DFT results

* Ga<sub>4</sub>NPSbAs in I-4: DFT (PBEsol) electron band mass 0.06 m_0
* Al<sub>2</sub>Mn in P4/mmm: r²SCAN-L N(E) within ~0.4 eV of E<sub>F</sub> 0.517 states/eV per atom, degree of spin polarisation around E<sub>F</sub> -19.40 %, maximum spin magnetic moment on a single atom 1.761 μ_B